harmonic transition-state theory on r²SCAN+rVV10//rev-vdW-DF2 gives SiH4* → SiH3* + H* on Si-terminated RhSi(011) (MnP type, b < a < c) with 8.8 Cl nm⁻² preadsorbed (in-plane cell area 1.58 nm²) (remark: the same calculation in rev-vdW-DF2 missed its lab check on clean surfaces' barriers; the saddle is mainly another motion than the bond's breaking) a log10(k_f/s⁻¹) at 200 °C of 7.7, a log10(k_f/s⁻¹) at 300 °C of 8.2, a log10(k_f/s⁻¹) at 400 °C of 8.6 and a log10 of the backward rate constant in site⁻¹ s⁻¹ at 300 °C and unit coverages of -0.8. r²SCAN+rVV10 predicts that the TaCl5/GaAs(110) adsorption system with a bare substrate (molecular adsorbate, areal density 0.74 nm⁻²) (remark: this method missed its lab check) has an adsorbate binding energy E_b (more negative = stronger binding) of -1.54 eV. B3LYP-D4/C-PCM predicts that the second transition state in the aqueous cleavage of the Si-O bond of Si(OH)3-OPO(OH)2 (a cluster model of phosphosilicate glass) by HF with H3PO4 (3 further explicit waters, etchant at 1 mol/L, its parts already together, associative path; at this point: Si-O breaks) has a Si–O(leaving group) distance of 2.195 Å and an absolute value of the imaginary frequency of 139 cm⁻¹. HISS + one-dimensional multiphonon theory with HSE06 coupling gives the (V_O–Y_Zr) defect complex in HfZrO4 (hafnium zirconium oxide) in #7 (O site, 1 Hf + 2 Zr neighbours at a mean 2.11 Å, net moment 1 μB at charge -2 and 0 μB at charge -3) (remark: one charge is never the lowest (negative U); the pair isn't bound at some charges; such values missed their lab check badly, and real capture can be far faster) a direct NMP electron capture cross section, 300 K, charge state -2 of 1.7e-18 cm². RPBE on rescaled r²SCAN geometries predicts that B_i in WN (tungsten nitride) in #221 (B in its ground-state site, adjacent to 6 W, reference state: alpha-rhombohedral boron) (remark: not checked against measurements) has a solution energy E_sol excluding zero-point energy of -0.18 eV. r²SCAN+rVV10 gives a shorted capacitor of polar (Pca21) HfO2 (111) between Ru(0001) electrodes (6 cation planes thick, hcp Ru strained to fit the film, abrupt single-domain model, polarization counted from cubic fluorite, with 1 O added for each outermost cation at its top interface, polarized toward the top interface, at the interface that the polarization points toward) (remark: not checked against measurements) an area-normalised count of contacts from film oxygen to electrode ruthenium of 26.7 per nm², a minimum distance between O in the film and Ru in the electrode of 1.99 Å, an average length of interfacial contacts between O atoms of the film and Ru atoms of the electrode of 2.05 Å, an area-normalised count of contacts from film hafnium to electrode ruthenium of 13.4 per nm², a minimum distance between Hf in the film and Ru in the electrode of 3.53 Å and an average length of interfacial contacts between Hf atoms of the film and Ru atoms of the electrode of 3.67 Å. rev-vdW-DF2 predicts that the band of the symmetric N-H stretch of weakly hydrogen-bonded NH2 bonded to Ga (one mode per cell) at the reacting site after the step N-H* + HfCl4 → N-HfCl3* + HCl on (10-10) surface of GaN with one NH2 group bonded to each outermost gallium and one hydrogen atom to each outermost nitrogen (in-plane cell area of 1.0 nm²) (remark: the product may have lower forms) has a harmonic frequency of 3345 cm⁻¹. LAK on r²SCAN geometries gives an In atom (bonded to 5 O; 2.97 Å from the defect) at an O vacancy (charge +2; the missing O was bonded to 4 In; nearest metals In at 2.2 Å, In at 2.2 Å, In at 2.4 Å, In at 2.4 Å and In at 3.0 Å) in amorphous ternary oxide containing indium and zinc in a mole ratio of 5 to 1 (remark: such values missed their lab check, which had only other elements; a learned potential made the glass) a ¹¹⁵In quadrupolar coupling constant C_Q of 173 MHz. DFT-r2SCAN predicts that an In atom (neighbours O at 2.10, 2.13, 2.14 and 2.15 Å; H at 1.85 Å; nearest metal In at 3.15 Å; 1.85 Å from the defect) at an O vacancy with one H 2.5 Å away (charge -1; as H on metal; the missing O was bonded to 4 In; the metals nearest to the vacant site are In at 1.9 Å, In at 2.0 Å, In at 2.0 Å, In at 2.4 Å and In at 3.7 Å) in a-In–Ga–Zn–O with cation ratio In:Ga:Zn = 4:1:1 (remark: not checked against measurements; a learned potential made the glass; the structure isn't a minimum in HSE06; it may ionize in a larger cell; metals trap two of the electrons, and in HSE06 such forms are almost never as stable as charge +1; includes a lasting rearrangement of the glass; without the cell's charged background, about 0.2 eV higher per unit of positive charge; with the core hole its sign may differ) has an In 1s binding energy shift in the initial-state approximation, relative to the In mean in the pristine film of 0.34 eV and a change in the atom's initial-state In 1s binding energy on introducing the defect of 0.04 eV. transition-state theory on r²SCAN+rVV10 gives the reaction O-H* + O-Ti(OEt)3* → (O)2Ti(OEt)2* + EtOH (later ligand exchange; following O-H* + Ti(OEt)4 → O-Ti(OEt)3* + EtOH; the grafted Ti is bonded to one O of the surface) on amorphous SiO2 surface with 4.1 OH groups per square nanometer (in-plane supercell area of 1.45 nm²) (remark: this method missed its lab check on barriers; may be largely strain; one patch of a glass that a learned potential made; the products lie above the transition state) a log₁₀[k(100 °C)/s⁻¹] for the barrier-crossing step of 5.5, a log₁₀[k(200 °C)/s⁻¹] for the barrier-crossing step of 6.9, a log₁₀[k(300 °C)/s⁻¹] for the barrier-crossing step of 7.8 and a log₁₀[k(400 °C)/s⁻¹] for the barrier-crossing step of 8.4. PBEsol ΔSCF on HSE06 geometries gives a Si atom (bonded to 3 Si at 2.35 to 2.55 Å and 1 Ge at 2.47 Å; 2.1 Å from the defect's centre; 7.8 Å into the Si0.75Ge0.25 from the interface) at a Si vacancy (charge -2; 8.9 Å into the Si0.75Ge0.25 from the interface) in a stack of SiO2 on (001)-oriented Si0.75Ge0.25 strained to match the silicon lattice (remark: atoms' shifts narrowly missed their lab check; one small model of the interface; the alloy is an ordered stand-in; the frozen core made Si's shifts 12% too large in test molecules) a Si 2p binding energy minus its average over interior sites of the Si0.75Ge0.25 without the defect of -0.75 eV, an initial-state component of the Si 2p binding-energy shift, referenced to the average peak position inside the pristine Si0.75Ge0.25 of -0.60 eV and a screening contribution to the Si 2p core-level shift, referenced to the average inside the Si0.75Ge0.25 without the defect of -0.15 eV. optB86b-vdW gives monolayer boron phosphide on a polar monolayer of CuInP2Se6 (2×2 on 1×1 cells, the polar layer strained to fit, the polar layer's dipole away from boron phosphide, which lies on its side without the Cu) (remark: not checked against measurements) an electrostatic potential difference (top vacuum minus bottom vacuum) of -0.195 V.